{"formula": "monoclinic Cd2NiO4", "sg": "C2/m", "xc": "r2SCAN+U", "density [g/cc]": 6.73, "decomposition energy ΔE_d (compound minus competing phases) [meV per atom]": 87}
{"formula": "Li2Pt2As", "sg": "Immm", "xc": "PBEsol", "density [g/cc]": 9.74, "Fermi-level density of states [per eV per atom]": 0.36}
{"formula": "rhombohedral La4Hf3O12", "sg": "R-3", "xc": "r2SCAN", "density [g/cc]": 8.21, "decomposition energy ΔE_d (compound minus competing phases) [meV per atom]": 37, "cohesive energy of the solid [eV atom⁻¹]": 7.42}
{"formula": "tetragonal CaMg4HgSi", "sg": "P4/mmm", "xc": "r2SCAN", "density [g/cc]": 3.91, "decomposition energy ΔE_d (compound minus competing phases) [meV per atom]": 171, "cohesive energy of the solid [eV atom⁻¹]": 2.16, "Fermi-level density of states [per eV per atom]": 0.39}
{"formula": "MnCo2Ga4", "sg": "P4/mmm", "xc": "r2SCAN", "density [g/cc]": 7.85, "decomposition energy ΔE_d (compound minus competing phases) [meV per atom]": 31, "cohesive energy of the solid [eV atom⁻¹]": 3.62, "Fermi-level density of states [per eV per atom]": 0.34}
{"formula": "Ta5Ru3", "sg": "Im-3m", "xc": "r2SCAN", "density [g/cc]": 15.53, "decomposition energy ΔE_d (compound minus competing phases) [meV per atom]": 11, "cohesive energy of the solid [eV atom⁻¹]": 7.69, "Fermi-level density of states [per eV per atom]": 0.65}
{"formula": "monoclinic LiDy6VO12", "sg": "Cm", "xc": "r2SCAN", "density [g/cc]": 7.64}
{"formula": "hexagonal TiMo2C3", "sg": "P-6m2", "xc": "r2SCAN", "density [g/cc]": 7.51, "decomposition energy ΔE_d (compound minus competing phases) [meV per atom]": 11, "cohesive energy of the solid [eV atom⁻¹]": 6.94, "Fermi-level density of states [per eV per atom]": 0.16}
{"formula": "hexagonal Li2O2", "sg": "P63/mmc", "measured": "density = 2.363 g/cm³ (hexagonal)", "xc": "r2SCAN", "density [g/cc]": 2.39, "decomposition energy ΔE_d (compound minus competing phases) [meV per atom]": -34, "cohesive energy of the solid [eV atom⁻¹]": 3.74}
{"formula": "tetragonal silicon ditelluride", "sg": "I-42d", "measured": "SiTe2 (phase not stated): density = 4.39 g/cm³", "xc": "r2SCAN+rVV10", "density [g/cc]": 4.73, "decomposition energy ΔE_d (compound minus competing phases) [meV per atom]": 3, "cohesive energy of the solid [eV atom⁻¹]": 3.35}
{"formula": "orthorhombic TiNb2", "sg": "Fmmm", "xc": "r2SCAN+rVV10", "density [g/cc]": 7.36, "decomposition energy ΔE_d (compound minus competing phases) [meV per atom]": 27, "cohesive energy of the solid [eV atom⁻¹]": 6.13, "Fermi-level density of states [per eV per atom]": 1.26}
{"formula": "tetragonal Ni2W(CN)8", "sg": "I4/mcm", "xc": "r2SCAN", "density [g/cc]": 2.27, "decomposition energy ΔE_d (compound minus competing phases) [meV per atom]": 420, "cohesive energy of the solid [eV atom⁻¹]": 5.79}
{"formula": "cubic Ti3TaRe4", "sg": "Im-3m", "xc": "r2SCAN", "density [g/cc]": 14.54, "decomposition energy ΔE_d (compound minus competing phases) [meV per atom]": 20, "cohesive energy of the solid [eV atom⁻¹]": 7.00, "Fermi-level density of states [per eV per atom]": 0.54}
{"formula": "Ba2Hg(BO3)2", "sg": "C2/c", "xc": "r2SCAN", "density [g/cc]": 4.72, "decomposition energy ΔE_d (compound minus competing phases) [meV per atom]": 44, "cohesive energy of the solid [eV atom⁻¹]": 5.55}
{"formula": "rhombohedral Cu4Co3AlO8", "sg": "R-3m", "xc": "r2SCAN+U", "density [g/cc]": 6.16, "decomposition energy ΔE_d (compound minus competing phases) [meV per atom]": 0}
{"formula": "TiRe2O6", "sg": "P-31m", "xc": "r2SCAN", "density [g/cc]": 9.23, "decomposition energy ΔE_d (compound minus competing phases) [meV per atom]": 49, "cohesive energy of the solid [eV atom⁻¹]": 6.25}
{"formula": "hexagonal ScCrS3", "sg": "P6322", "xc": "r2SCAN", "density [g/cc]": 3.35, "decomposition energy ΔE_d (compound minus competing phases) [meV per atom]": 58, "cohesive energy of the solid [eV atom⁻¹]": 4.83}
{"formula": "orthorhombic Mg6NbO8", "sg": "Pmma", "xc": "r2SCAN", "density [g/cc]": 3.99, "cohesive energy of the solid [eV atom⁻¹]": 5.53}
{"formula": "tetragonal TiNi11Be8", "sg": "P4/mmm", "xc": "r2SCAN", "density [g/cc]": 6.90, "decomposition energy ΔE_d (compound minus competing phases) [meV per atom]": 5, "cohesive energy of the solid [eV atom⁻¹]": 4.77, "Fermi-level density of states [per eV per atom]": 0.32}
{"formula": "Li16Cu32GaGe3Si12", "sg": "Im-3m", "xc": "r2SCAN", "density [g/cc]": 6.10, "decomposition energy ΔE_d (compound minus competing phases) [meV per atom]": 27, "cohesive energy of the solid [eV atom⁻¹]": 3.65, "Fermi-level density of states [per eV per atom]": 0.24}
{"formula": "trigonal MoP2S2", "sg": "P3m1", "xc": "rev-vdW-DF2", "density [g/cc]": 3.86, "decomposition energy ΔE_d (compound minus competing phases) [meV per atom]": 25}
{"formula": "tetragonal YRe2Si2", "sg": "I4/mmm", "xc": "r2SCAN", "density [g/cc]": 10.09, "decomposition energy ΔE_d (compound minus competing phases) [meV per atom]": 95, "cohesive energy of the solid [eV atom⁻¹]": 6.21, "Fermi-level density of states [per eV per atom]": 0.68}
{"formula": "Li2VO3", "sg": "C2/m", "xc": "r2SCAN+U", "density [g/cc]": 3.65, "decomposition energy ΔE_d (compound minus competing phases) [meV per atom]": 26}
{"formula": "Ge4NbN7", "sg": "F-43m", "xc": "r2SCAN", "density [g/cc]": 5.18, "decomposition energy ΔE_d (compound minus competing phases) [meV per atom]": 189, "cohesive energy of the solid [eV atom⁻¹]": 4.80}
{"formula": "CsCuO", "sg": "Cmcm", "xc": "r2SCAN+U", "density [g/cc]": 4.53, "decomposition energy ΔE_d (compound minus competing phases) [meV per atom]": -55}
{"formula": "orthorhombic K2LaMoO5", "sg": "Pnma", "xc": "r2SCAN", "density [g/cc]": 4.64, "decomposition energy ΔE_d (compound minus competing phases) [meV per atom]": 179, "cohesive energy of the solid [eV atom⁻¹]": 5.24}
{"formula": "tetragonal Y2Mo2O7", "sg": "I41/a", "xc": "r2SCAN+U", "density [g/cc]": 5.86, "decomposition energy ΔE_d (compound minus competing phases) [meV per atom]": -27}
{"formula": "triclinic NiTiGe2O7", "sg": "P1", "xc": "r2SCAN+U", "density [g/cc]": 4.79, "decomposition energy ΔE_d (compound minus competing phases) [meV per atom]": 41}
{"formula": "orthorhombic MgZr2O5", "sg": "Cmcm", "xc": "r2SCAN", "density [g/cc]": 4.42, "decomposition energy ΔE_d (compound minus competing phases) [meV per atom]": 56, "cohesive energy of the solid [eV atom⁻¹]": 6.90}
{"formula": "NaIn2Se2", "sg": "R-3m", "xc": "r2SCAN+rVV10", "density [g/cc]": 5.46, "decomposition energy ΔE_d (compound minus competing phases) [meV per atom]": -15, "cohesive energy of the solid [eV atom⁻¹]": 3.19, "Fermi-level density of states [per eV per atom]": 0.18}
{"formula": "monoclinic Zn2Pt3O8", "sg": "C2/m", "xc": "r2SCAN", "density [g/cc]": 9.34, "decomposition energy ΔE_d (compound minus competing phases) [meV per atom]": 56, "cohesive energy of the solid [eV atom⁻¹]": 4.18}
{"formula": "hexagonal ScTi2B6", "sg": "P6/mmm", "xc": "r2SCAN", "density [g/cc]": 4.22, "decomposition energy ΔE_d (compound minus competing phases) [meV per atom]": -2, "cohesive energy of the solid [eV atom⁻¹]": 6.64, "Fermi-level density of states [per eV per atom]": 0.18}